We ran PBEsol on tungsten monocarbide (WC) (P63mc) and found that its ρ is 13.02 g/cm^3, its ⟨d_NN⟩ is 1.998 angstrom, its lattice parameter a is 3.119 angstrom, its lattice constant c is 17.79 angstrom and its average W-site bond length (4 nearest neighbors) is 2.032 angstrom. As measured, WC (P-6m2) has a density of 15630 kg/m³ (298 K).
When CoFe7Ni5Pd (P4mm) (-1.5% biaxial strain in the (001) plane) is calculated with vdW-DF-C09, the density of states N(E) averaged over approximately E_F ± 0.4 eV is 0.948 states/eV per atom, the spin polarization near the Fermi level is -17.84 % and the largest atomic spin magnetic moment is 2.582 Bohr magnetons.
When rhombohedral lanthanum aluminium oxide (R-3c) (-0.8% biaxial strain in the (0001) plane) is calculated with PBE, the relative change in the (0001) interplanar spacing is 0.367 %.
We ran WC on ordered In0.2Sc0.8N (I4/m) and found that its electron effective mass is 0.56 mₑ.
We ran PBEsol on BInN2 (R3m) and found that its electron effective mass is 0.15 mₑ.
We ran HSE06 on a sheet of H2MnO2 (+1% biaxial strain in its plane) and found that its net spin moment is 1.00 Bohr magnetons per atom.
We ran PBE on CdMgSTe (R3m) (+0.5% biaxial strain in the (11-20) plane) (remark: doubtful) and found that its ε_s is 9.8.
When nickel monoselenide (NiSe) (Fm-3m) (+1% biaxial strain in the (001) plane) is calculated with PBE, the density of states N(E) averaged over approximately E_F ± 0.2 eV is 0.797 states/eV per atom, the average Fermi velocity is 6.585 10⁵ m/s, the strain energy per atom is 2.477 meV atom⁻¹ and the ⟨σ_∥⟩ (tension positive) is 2.279 GPa.